1. Ca3N in P6_3/mcm, neutral N vacancy defect, Ca-rich limit, 24-atom supercell: SOGGA (remark: doubtful: it includes the strain energy of another functional's geometry) ΔE_f 0.16 eV
2. Sr2MgGa3Sn4 in C222, neutral Ga vacancy defect (5-fold site), 30-atom host supercell, chemical potentials taken from the elemental phases: r²SCAN ΔE_f 0.18 eV